Calculated properties

GGA-PBE gives B2 CsAu (under 1 GPa pressure) a me* of 0.25 m_0.
GGA-PBEsol gives hexagonal ordered Sn0.5Si0.5C (space group P63mc) (+1.5% uniaxial deformation along [11-20], cell otherwise fixed) a me* of 0.35 m_0.
GGA-PBEsol gives monoclinic K3TaNb2O9 (space group Cm) ((100) plane strained biaxially by +2%, remaining dimensions unchanged) a me* of 0.68 m_0.
PBEsol+D3 predicts that monoclinic In4AlP4As (space group Cm) has a me* of 0.07 m_0.
revPBE gives triclinic Li2CuW2O8 (space group P-1) (under uniaxial strain of +3% in the [100] direction) a me* of 1.33 m_0.
GFN1-xTB (tight binding) gives TiO2(B) (space group C2/m) (under uniaxial strain of +1.2% in the [010] direction) (remark: doubtful) a me* of 2.51 m_0. As measured, unstrained TiO2 (anatase, I41/amd) has an electron mass of 1 m_e (single crystal).
GGA-PBEsol gives tetragonal ordered PbS0.5Se0.5 (space group P4/nmm) (biaxial ε∥ = +1.5%, (001) plane) (remark: doubtful: the gap is so narrow that the bands may be inverted) a me* of 0.12 m_0.
GGA-PBEsol gives TiSiO4 (space group F-43m) a me* of 3.60 m_0.
vdW-DF-cx gives tetragonal RbGaH4 (space group I-4m2) a me* of 0.39 m_0.
PBE+D3(BJ) gives hexagonal SnO2 (space group P6222) a me* of 0.36 m_0. In experiments on SnO2 (P42/mnm), the electron mass is 0.3 m_e (density-of-states).
r2SCAN+rVV10 predicts that rhombohedral AsBN2 (space group R3m) (remark: doubtful) has a me* of 0.66 m_0.
GLLB-SC gives B3NP2 (space group Imm2) (+2% biaxial strain in the (100) plane) a me* of 0.37 m_0.
GGA-PBEsol gives tetragonal LaVO4 (biaxial ε∥ = +3%, (100) plane) a me* of 1.22 m_0.
r2SCAN meta-GGA gives monoclinic Sc2InAl2N5 (space group C2/c) a me* of 0.48 m_0.
GGA-PBEsol gives Mg2Cd2HgSe5 (space group R3m) a me* of 0.06 m_0.
r2SCAN meta-GGA predicts that GeSiO4 (space group C2) has a me* of 0.57 m_0.
GGA-PBEsol gives orthorhombic SnSrTi2O6 (space group Amm2) a me* of 0.77 m_0.
vdW-DF-cx gives tetragonal PbY2Ta2O9 (space group I4/mmm) (under 4 GPa pressure) a me* of 0.43 m_0.
GGA-PBEsol gives rhombohedral MgInAlO4 (space group R3m) (under 6 GPa pressure) a me* of 0.31 m_0.
rSCAN gives Li2GeMoO6 (space group R-3) (remark: doubtful) a me* of 1.60 m_0.
GFN1-xTB (tight binding) gives a free-standing 2D crystal of ordered WS1.5Se0.5 (biaxial strain ε∥ = +1%) a me* of 0.39 m_0.
GLLB-SC predicts that GeSiN2O (space group Cc) (+2% uniaxial strain along [010], other dimensions held) has a me* of 0.44 m_0.
GGA-PBEsol gives MgCdZn2O4 (space group P3m1) (-3% uniaxial strain along [1-100], other dimensions held) a me* of 0.14 m_0.
GGA-PBEsol predicts that trigonal Ga4Al4P7As (space group P3m1) (under uniaxial strain of +0.5% in the [0001] direction) has a me* of 0.31 m_0.